Computed values

| Compound | System | Method | Remark | Result |
|---|---|---|---|---|
| supported Cu_4 cluster on bare TiN(111), Ti-terminated | lowest-energy geometry found, no chemical reaction with the support | RPBE | the same calculation in r2SCAN+rVV10 missed its lab check; the program warned about an electronic state; the slab's magnetism may be an artefact | average adatom–adatom binding energy per atom of the cluster, isolated-adatom reference (positive = attractive) 0.14 eV; energy cost of splitting off one atom as an isolated adatom 0.19 eV; E_form per atom (vs. bulk metal) -0.20 eV; Eb/n relative to isolated gas-phase atoms (positive = bound) 3.24 eV; energy cost of dividing into two surface-bound clusters with 2 and 2 atoms 0.27 eV |
| 2-atom Rh nanocluster on the Ge(100)-(2×1) surface whose dimer atoms are each terminated by one H | best structure found, including reacted configurations | HSE06+D3(BJ)//r2SCAN+rVV10 | the same calculation in r2SCAN+rVV10 missed its lab check; may include a change of the surface itself; it reacts with the surface, and a lower structure may well be missing | average adatom–adatom binding energy per atom of the cluster, isolated-adatom reference (positive = attractive) 0.60 eV; Eb/n relative to isolated gas-phase atoms (positive = bound) 4.04 eV |
| 6-atom In cluster on clean W₂N(001) in the tetragonal β-Mo₂N structure type | lowest-energy geometry found, no chemical reaction with the support | r2SCAN+rVV10 | this method missed its lab check; a larger cell may hold a lower, longer shape; the program warned about an electronic state; the slab's magnetism may be an artefact; the surface is metastable, as it has a lower form | average adatom–adatom binding energy per atom of the cluster, isolated-adatom reference (positive = attractive) -0.04 eV; energy cost of splitting off one atom as an isolated adatom -0.35 eV; Eb/n relative to isolated gas-phase atoms (positive = bound) 3.47 eV; energy cost of dividing into two surface-bound clusters with 4 and 2 atoms -0.09 eV; energy cost of dividing into two surface-bound clusters with 3 and 3 atoms -0.31 eV |
| cluster of 6 Mo atoms on bare CoSi₂(111) ending in Si-Co-Si | lowest-energy geometry found, no chemical reaction with the support | RPBE | the same calculation in r2SCAN+rVV10 missed its lab check; a larger cell may hold a lower, longer shape | average adatom–adatom binding energy per atom of the cluster, isolated-adatom reference (positive = attractive) -0.68 eV; E_form per atom (vs. bulk metal) 0.84 eV; Eb/n relative to isolated gas-phase atoms (positive = bound) 4.81 eV; energy cost of dividing into two surface-bound clusters with 4 and 2 atoms 0.16 eV |
| 5-atom Pd cluster on CH₃-terminated Si(111), with one CH₃ per top-layer Si atom | lowest-energy geometry found, no chemical reaction with the support | PBEsol | the same calculation in r2SCAN+rVV10 missed its lab check; may include a change of the surface itself; an atom lies within the surface; includes the cost of raising sunken adatoms to the surface; rests on an intact structure that is metastable against reacting with the surface | average adatom–adatom binding energy per atom of the cluster, isolated-adatom reference (positive = attractive) -1.38 eV; energy cost of splitting off one atom as an isolated adatom -0.07 eV |
| adsorbed tantalum cluster of 5 atoms on clean GaN(101̄0) | lowest-energy geometry found, no chemical reaction with the support | PBEsol | the same calculation in r2SCAN+rVV10 missed its lab check; a larger cell may hold a lower, longer shape; rests on an intact structure that is metastable against reacting with the surface | average adatom–adatom binding energy per atom of the cluster, isolated-adatom reference (positive = attractive) 0.50 eV; energy cost of splitting off one atom as an isolated adatom 0.65 eV; E_form per atom (vs. bulk metal) 1.90 eV; Eb/n relative to isolated gas-phase atoms (positive = bound) 7.04 eV; energy cost of dividing into two surface-bound clusters with 3 and 2 atoms 2.42 eV |
| a 4-atom In cluster on Co(0001) | lowest form found, unreacted with the surface | RPBE | the same calculation in r2SCAN+rVV10 missed its lab check | average adatom–adatom binding energy per atom of the cluster, isolated-adatom reference (positive = attractive) 0.06 eV; energy cost of splitting off one atom as an isolated adatom 0.11 eV; Eb/n relative to isolated gas-phase atoms (positive = bound) 2.47 eV; energy cost of dividing into two surface-bound clusters with 2 and 2 atoms 0.16 eV |
| a 5-atom Rh cluster on Cu(100) | lowest form found, unreacted with the surface | RPBE | the same calculation in r2SCAN+rVV10 missed its lab check | average adatom–adatom binding energy per atom of the cluster, isolated-adatom reference (positive = attractive) 0.55 eV; E_form per atom (vs. bulk metal) 0.89 eV; Eb/n relative to isolated gas-phase atoms (positive = bound) 4.09 eV; energy cost of dividing into two surface-bound clusters with 3 and 2 atoms 0.95 eV |